Calculated properties

- VPt₃S₈ (P3̄m1): rVV10 density of states within about 0.4 eV of the Fermi level 0.307 states/eV per atom, spin polarisation near the Fermi level 65.96 %, largest spin moment on one atom 1.249 μB
- Sc₃RhGaAl₂Ge₂ (Amm2): rev-vdW-DF2 density of states within about 0.4 eV of the Fermi level 0.353 states/eV per atom
- ScPd₂AgGa₂ (P3̄m1), neutral Pd vacancy (VPd), 36-atom cell: rev-vdW-DF2 density of states within about 0.4 eV of the Fermi level 0.477 states/eV per atom
- MgAgZn₂Se₄ (I4̄2m), substitutional Cu on the Zn site (CuZn), 1 in 8: r2SCAN+SOC density of states within about 0.4 eV of the Fermi level 0.530 states/eV per atom
- Ag₂Cr₃TaS₈ (R3̄m), neutral Ag-on-S antisite defect (AgS) (next to 1 Ag, 2 Cr and 1 Ta), 28-atom cell: r²SCAN density of states within about 0.4 eV of the Fermi level 0.149 states/eV per atom, spin polarisation near the Fermi level -53.53 %, net spin moment of the cell 16.99 μB, largest spin moment on one atom 3.046 μB
- ordered Ta₀.₅Nb₀.₅CoP (Pmn2₁): r²SCAN density of states within about 0.4 eV of the Fermi level 0.663 states/eV per atom, energy of mixing from TaCoP and NbCoP in the Pnma structure -1.466 meV/atom
- FeAl₆ (Cmcm), substitutional As on the Al site (AsAl) (site 3 of 3), 1 in 24: HSE12 density of states within about 0.4 eV of the Fermi level 0.250 states/eV per atom
- Si₂Te₃, neutral Te-on-Si antisite defect (TeSi) (4-fold site) in a sheet, 30-atom cell: r²SCAN density of states within about 0.4 eV of the Fermi level 0.306 states/eV per atom
- Co₆Ga₂Al₄ZnIn (C2/m): vdW-DF2 density of states within about 0.4 eV of the Fermi level 0.533 states/eV per atom, spin polarisation near the Fermi level 8.89 %, largest spin moment on one atom 0.276 μB
- HfNb₂VN₄ (P3m1), neutral native N interstitial (Nᵢ), 32-atom cell: r²SCAN density of states within about 0.4 eV of the Fermi level 0.320 states/eV per atom
- CuTi₂Te₄ (I4₁/amd): r2SCAN+D3(BJ) density of states within about 0.4 eV of the Fermi level 0.493 states/eV per atom, spin polarisation near the Fermi level 69.96 %, largest spin moment on one atom 0.613 μB
- TiSnTaS6 (Cm): HSE06+D3(BJ) density of states within about 0.4 eV of the Fermi level 0.242 states/eV per atom
- Zr₃MoW (Cmcm): GGA-PBEsol (remark: doubtful: it relaxed to a cell whose proportions differ from the given one's by over 8%) density of states within about 0.4 eV of the Fermi level 1.421 states/eV per atom, energy of mixing from Zr3W2 and Zr3Mo2 in the I4/mmm structure 1.964 meV/atom
- TiHfTaSe₆ (P1), neutral Se vacancy (VSe) (next to 2 Hf and 1 Ta), 36-atom cell: r2SCAN+D3(BJ) density of states within about 0.4 eV of the Fermi level 0.411 states/eV per atom
- La4PtSeS2 (Imma): rMS-RPBEl density of states within about 0.4 eV of the Fermi level 0.658 states/eV per atom
- SrPt4Ge12 (Im-3), Au substituting for Pt, 12.5% Au: GGA-PBEsol density of states within about 0.4 eV of the Fermi level 0.466 states/eV per atom
- fct CoPt, substitutional Sb on the Co site (SbCo), 1 in 16: WC density of states within about 0.4 eV of the Fermi level 1.153 states/eV per atom, spin polarisation near the Fermi level -60.75 %, largest spin moment on one atom 1.944 μB
- HfTi₅C₃ (C2/m), substitutional Mo on the Hf site (MoHf), 1 in 4: GGA-PBEsol density of states within about 0.4 eV of the Fermi level 0.652 states/eV per atom
- Hf₃V₂Se₉Te (P3m1): BEEF-vdW (remark: doubtful) density of states within about 0.4 eV of the Fermi level 0.423 states/eV per atom, spin polarisation near the Fermi level -6.28 %, largest spin moment on one atom 1.435 μB
- L10 AuCu (P4/mmm), V substituting for Au, 1 in 16: HSE06 density of states within about 0.4 eV of the Fermi level 0.230 states/eV per atom, spin polarisation near the Fermi level -4.79 %, net spin moment of the cell 3.188 μB, largest spin moment on one atom 2.581 μB
- CoPtCu₃ (Cm): AM05 density of states within about 0.4 eV of the Fermi level 0.696 states/eV per atom, spin polarisation near the Fermi level -49.08 %, largest spin moment on one atom 1.630 μB
- CaRhZn (C2/m), neutral Ca vacancy (VCa), 36-atom cell: vdW-DF-cx density of states within about 0.4 eV of the Fermi level 0.553 states/eV per atom
- Ba2Ir3O9 (I23), P substituting for O (site 2 of 2), 1 in 18: LDA density of states within about 0.4 eV of the Fermi level 0.499 states/eV per atom
- Ag₂CuSnSe₄ (I4̄), neutral Sn vacancy (VSn), 32-atom cell: r²SCAN density of states within about 0.4 eV of the Fermi level 0.659 states/eV per atom